crystal, space group, system, functional, remark, result
L12 VIr3, -, "As substituting for Ir, 8.33% As substitution", r2SCAN meta-GGA, -, lattice constant a 3.821 Å; mean distance from the doped site to its 12 nearest neighbours 2.741 Å; change in volume per atom 0.896 %
Hf5N4, No. 166, "Zr substituting for Hf (site 1 of 3), sublattice concentration 1/20", r2SCAN meta-GGA, doubtful, substitution energy -0.14 eV